DFT results

amorphous In-Ga-Zn-O (In:Ga:Zn = 4:1:1), In atom (bonded to 6 O at 2.10 to 2.58 Å), quenched structure 6, no defects by HSE06 on r²SCAN geometries (remark: such values missed their lab check, which had only other elements; a learned potential made the glass) → indium-115 quadrupolar coupling C_Q 272 MHz
amorphous indium gallium oxide with an atomic In:Ga ratio of 2:1, In atom (bonded to 7 O; to 6 O without the defect; 2.86 Å from the defect) at interstitial H (charge -1; as a hydroxyl; nearest metals Ga at 2.4 Å, In at 2.5 Å, In at 2.7 Å, In at 2.7 Å and In at 2.8 Å) by r²SCAN (remark: such values missed their lab check, which had only other elements; a learned potential made the glass; metals trap two of the electrons, and in HSE06 such forms are almost never as stable as charge +1) → indium-115 quadrupolar coupling C_Q 260 MHz, EFG asymmetry parameter η 0.16
amorphous indium zinc oxide with an atomic In:Zn ratio of 5:1, In atom (bonded to 4 O and 1 H; to 5 O without the defect; 1.94 Å from the defect) at an O vacancy holding one H (charge +1; as H on metal; the missing O was bonded to 3 In; nearest metals In at 1.9 Å, In at 2.0 Å, In at 2.1 Å, Zn at 3.5 Å and In at 3.5 Å) by HSE06 on r²SCAN geometries (remark: such values missed their lab check, which had only other elements; a learned potential made the glass) → indium-115 quadrupolar coupling C_Q -182 MHz
amorphous In-Ga-Zn-O (In:Ga:Zn = 2:1:3), In atom (bonded to 5 O; to 6 O without the defect; 2.49 Å from the defect) at an O vacancy holding two H (charge +2; as one H on metal and a hydroxyl; the missing O was bonded to 4 In; nearest metals In at 2.2 Å, In at 2.2 Å, In at 2.5 Å, Zn at 3.0 Å and In at 3.1 Å) by r²SCAN (remark: such values missed their lab check, which had only other elements; a learned potential made the glass; includes a lasting rearrangement of the glass) → indium-115 quadrupolar coupling C_Q 269 MHz, EFG asymmetry parameter η 0.89
amorphous In-Ga-Zn-O (In:Ga:Zn = 3:1:1), In atom (bonded to 6 O at 2.09 to 2.49 Å), quenched structure 5, no defects by HSE06 on r²SCAN geometries (remark: such values missed their lab check, which had only other elements; a learned potential made the glass) → indium-115 quadrupolar coupling C_Q 255 MHz
amorphous indium zinc oxide with an atomic In:Zn ratio of 1:1, In atom (bonded to 5 O; 3.18 Å from the defect) at interstitial H (charge -1; as a hydroxyl; nearest metals In at 2.5 Å, In at 2.7 Å, In at 2.8 Å, In at 2.8 Å and In at 3.1 Å) by r²SCAN (remark: such values missed their lab check, which had only other elements; a learned potential made the glass; it may ionize in a larger cell; metals trap two of the electrons, and in HSE06 such forms are almost never as stable as charge +1) → indium-115 quadrupolar coupling C_Q -77 MHz, EFG asymmetry parameter η 0.31
amorphous In-Ga oxide (In:Ga = 1:2), In atom (bonded to 5 O at 2.05 to 2.45 Å), defect-free, quenched sample 8 by r²SCAN (remark: such values missed their lab check, which had only other elements; a learned potential made the glass) → indium-115 quadrupolar coupling C_Q -339 MHz, EFG asymmetry parameter η 0.28
amorphous In-Zn oxide (In:Zn = 2:1), In atom (bonded to 5 O; 3.14 Å from the defect) at interstitial H (charge -1; as a hydroxyl; nearest metals Zn at 2.4 Å, In at 2.8 Å, In at 2.9 Å, In at 3.0 Å and In at 3.1 Å) by HSE06 on r²SCAN geometries (remark: such values missed their lab check, which had only other elements; a learned potential made the glass; metals trap two of the electrons, and in HSE06 such forms are almost never as stable as charge +1) → indium-115 quadrupolar coupling C_Q -270 MHz
amorphous In-Ga-Zn-O (In:Ga:Zn = 3:2:1), In atom (bonded to 5 O; to 6 O without the defect; 2.48 Å from the defect) at an O vacancy (charge +2; the missing O was bonded to 3 In and 1 Ga; nearest metals In at 2.3 Å, In at 2.4 Å, Ga at 2.4 Å, In at 2.5 Å and Ga at 3.7 Å) by LAK on r²SCAN geometries (remark: such values missed their lab check, which had only other elements; a learned potential made the glass) → indium-115 quadrupolar coupling C_Q 273 MHz
amorphous indium zinc oxide with an atomic In:Zn ratio of 1:2, In atom (bonded to 5 O at 2.10 to 2.24 Å), quenched structure 4, no defects by HSE06 on r²SCAN geometries (remark: such values missed their lab check, which had only other elements; a learned potential made the glass) → indium-115 quadrupolar coupling C_Q -127 MHz
amorphous In-Ga-Zn-O (In:Ga:Zn = 2:3:1), In atom (bonded to 6 O; 3.97 Å from the defect) at an O vacancy with one H 3.4 Å away (charge -1; as H on metal; the missing O was bonded to 2 In, 1 Ga and 1 Zn; the metals nearest to the vacant site are In at 1.5 Å, In at 1.8 Å, In at 2.6 Å, In at 2.8 Å and Ga at 3.4 Å) by LAK on r²SCAN geometries (remark: such values missed their lab check, which had only other elements; a learned potential made the glass; metals trap two of the electrons, and in HSE06 such forms are almost never as stable as charge +1) → indium-115 quadrupolar coupling C_Q 234 MHz
amorphous In2O3, In atom (bonded to 4 O; 3.60 Å from the defect) at an O vacancy (charge 0; the missing O was bonded to 4 In; nearest metals In at 1.9 Å, In at 2.0 Å, In at 2.4 Å, In at 2.5 Å and In at 3.6 Å) by LAK on r²SCAN geometries (remark: such values missed their lab check, which had only other elements; a learned potential made the glass; it may ionize in a larger cell) → indium-115 quadrupolar coupling C_Q 259 MHz